Simulation summary

[r2SCAN+rVV10] single Cu adatom at an A-type step on Cu(111) with 50% Ti in the edge row, at every other site (remark: this method missed its lab check on metal adatoms; the added element's arrangement is assumed): adsorption energy at the step foot, relative to the free atom (negative = bound) = -3.872 eV